We ran DFT-HSE06 on Al on Hf's site next to a vacancy of O in HfO2 in Pca21 (charge 0, spin 1/2, on the O site with 4 Hf at a mean 2.18 Å, about C1 symmetry, nucleus: O with 4 Hf at 2.12 to 2.22 Å, 2.21 Å from the atom with the most spin) (remark: the electron may be partly the host's own) and found that its isotropic ¹⁷O hyperfine constant A_iso is -14.1 MHz, its anisotropic part b of the ¹⁷O hyperfine interaction (A∥ = a_iso + 2b) is -3.86 MHz, its ¹⁷O quadrupolar coupling constant CQ is -1.44 MHz, its η_EFG is 0.33, its ∫(ρ↑ − ρ↓) dV over the atom's Voronoi cell is 0.060 electrons and its s contribution to the site's PAW-sphere spin magnetisation is 0.002 electrons.

We ran PBEsol on HSE06 geometries on the point defect Mg_Al in theta-alumina in C2/m, #12 (charge 0, spin 1/2, on the Al site with 6 O at a mean 1.93 Å, about C1 symmetry, nucleus: O with 3 Al at 1.77 to 1.89 Å, 3.08 Å from the atom with the most spin) (remark: HSE06, which gave the structure, may spread the hole too far) and found that its isotropic ¹⁷O hyperfine constant A_iso is -3.06 MHz, its anisotropic part b of the ¹⁷O hyperfine interaction (A∥ = a_iso + 2b) is -6.89 MHz, its ¹⁷O quadrupolar coupling constant CQ is 2.08 MHz and its ∫(ρ↑ − ρ↓) dV over the atom's Voronoi cell is 0.043 electrons.

We ran PBEsol on HSE06 geometries on the point defect Ga_Zr in monoclinic zirconia in P21/c, #14 (charge 0, spin 1/2, about C1 symmetry, nucleus: O with 3 Zr at 2.05 to 2.20 Å, 2.73 Å from the atom with the most spin) (remark: a lower, rearranged state exists) and found that its isotropic ¹⁷O hyperfine constant A_iso is -7.23 MHz, its anisotropic part b of the ¹⁷O hyperfine interaction (A∥ = a_iso + 2b) is -12.7 MHz and its ∫(ρ↑ − ρ↓) dV over the atom's Voronoi cell is 0.081 electrons.